With DFT-r2SCAN, we obtain for Cl on O's site in amorphous MgAl2O4 (mean over sites) (remark: the same calculation in HSE06 failed its lab check; a learned potential made the glass) a transition level above valence band (+1/0) of 4.07 eV, a transition level above valence band (0/-1) of 3.53 eV and a transition level above valence band (+1/-1) of 3.80 eV.
With DFT-HSE06, we obtain for S substituting for O in a-Si₄₀N₄₀O₂₀ (site-averaged) (remark: this method failed its lab check in oxides; a learned potential made the glass; only 2 of 6 sites gave a value) an effective correlation energy U (charge +1) of 0.45 eV and an effective correlation energy U (charge 0) of 4.52 eV.